At the RPBE//rev-vdW-DF2 level, the reaction SiBrCl* → SiCl* + Br* on Si-terminated Mo3Si(110) shows an activation barrier from the adsorbed reactant of 0.31 eV.